## Nb-Ni compound NbNi8 (I4/mmm)
r²SCAN+SOC results
magnetic anisotropy constant: 0.14 MJ/m³
magnetic anisotropy energy: 0.011 meV per magnetic atom
magnetic anisotropy field: 1.2 T
magnetic hardness parameter: 1.40
bound on the energy product: 18 kJ/m³

## Hf-Ir compound Hf2Ir (I4/mcm)
r²SCAN results
quadrupole coupling size (Ir): 243 MHz
highest NQR line (Ir): 122 MHz